First-principles data

[transition-state theory on HSE06-D3(BJ)//r²SCAN+rVV10 with a CCSD(T) cluster correction] α-quartz SiO2(0001) with 9.7 F per nm², etch step (*O)2SiF2 + CHF3(g) → (*O)SiF3 + *OCHF2 (CHF3 breaking the Si-O back bond), 1.44 nm² cell (remark: r2SCAN+rVV10 missed its lab check on barriers): log10(r/s⁻¹) for barrier crossing per vacant site from the gas at 1 Torr and 25 °C = -53.1, log10(r/s⁻¹) for barrier crossing per vacant site from the gas at 1 Torr and 250 °C = -29.9, log10(r/s⁻¹) for barrier crossing per vacant site from the gas at 1 Torr and 600 °C = -17.4, common logarithm of the rate coefficient in s⁻¹ for crossing the barrier from the adsorbed state at 25 °C = -44.5
[transition-state theory on HSE06-D3(BJ)//r²SCAN+rVV10 with a ωB97M-V cluster correction] (100) silicon with a 2×1 dimer reconstruction and every dimer atom singly F-terminated, etch step (*Si)CF3 + HF(g) → *SiF + CHF3(g) (HF breaking the last C-Si back bond; once the site has reacted with 2 F2; C in place of the reacting Si atom), 1.18 nm² cell (remark: r2SCAN+rVV10 missed its lab check on barriers): log10(r/s⁻¹) for barrier crossing per vacant site from the gas at 1 Torr and 25 °C = -26.1, log10(r/s⁻¹) for barrier crossing per vacant site from the gas at 1 Torr and 250 °C = -13.5, log10(r/s⁻¹) for barrier crossing per vacant site from the gas at 1 Torr and 600 °C = -6.7, common logarithm of the rate coefficient in s⁻¹ for crossing the barrier from the adsorbed state at 25 °C = -20.5, common logarithm of the rate coefficient in s⁻¹ for crossing the barrier from the adsorbed state at 250 °C = -6.2